compound & system & method & remark & E$_f$ from the H-passivated site, q = +1 [eV] & E$_f$ from the H-passivated site, q = 0 [eV] & E$_f$ from the H-passivated site, q = -1 [eV] \\
\hline
SiO2 on Si(110) (model 2) & Si dangling bond (backed by three Si, a centre of the Pb family) near the interface, 1.2 Å into the Si from interface 1, Fermi level at the VBM of Si, against H2 molecules & r²SCAN & one site in one model; not checked against measurements & 1.14 & 1.03 & 1.79 \\